Calculated properties

- MnGe16MoSi6O48 [P1], (01-1) surface: DFT (r2SCAN) surface energy γ 1.2 J/m²
- Fe4AlSi3(100) surface [P4/mmm], no spin: DFT (r2SCAN) surface energy γ 2.4 J/m²
- La4Bi2O9(1-12) surface [P1]: DFT (r2SCAN) surface energy γ 0.6 J/m²
- Y2Cu2O5(101) surface [Pna2_1]: r2SCAN+U+rVV10 (remark: may be polar) surface energy γ 1.5 J/m²
- BZT (Ba3ZnTa2O9), (0001) facet: DFT (r2SCAN) surface energy γ 1.0 J/m²
- LiFeIr3Al(01-11) surface [P3m1]: DFT (r2SCAN) surface energy γ 2.6 J/m²
- thortveitite-type In2Ge2O7(110) surface: r2SCAN+rVV10 surface energy γ 1.1 J/m²
- Li3In2AlTe6 [I-42d], (110) surface: r2SCAN+rVV10 surface energy γ 0.5 J/m²
- FeCo2Zn [Fm-3m], (331) surface: DFT (r2SCAN) surface energy γ 2.3 J/m²
- InZr3N2(10-12) surface [P6_3/mmc]: DFT (r2SCAN) surface energy γ 1.6 J/m²
- ZnBe4Se5(301) surface [C2]: r2SCAN+rVV10 surface energy γ 0.7 J/m²
- Hf3AlN(001) surface [Cmcm]: DFT (r2SCAN) surface energy γ 2.1 J/m²